DFT results

We ran HSE on aluminum-site platinum (PtAl) in corundum (aluminum(III) oxide) (charge -1, spin 1, about C3 symmetry, nucleus: Pt with 6 O at 2.09 to 2.22 Å, part of the defect and with the most spin) and found that its net spin within the atom's Voronoi cell is 1.366 electrons, its PAW-sphere s spin population of the atom is -0.002 electrons, its local p-channel spin population (PAW-sphere projection) is 0.005 electrons and its d-projected spin magnetization within the atom's PAW sphere is 1.366 electrons.